Calculated properties

PBEsol run on α-cristobalite SiO2(101) with 4.9 single silanols per nm², band of the torsion of OH bonded to Si (the lower in wavenumber of 2 such; one mode per cell) at the reacting site after the step O-H* + SiMe3(NEt2) → O-SiMe2(NEt2)* + CH4, 1.6 nm² cell (remark: such values missed their lab check in r2SCAN+rVV10; the product may have lower forms; less sure, as it couples to atoms that were held) finished: wave number (harmonic) = 710 cm^-1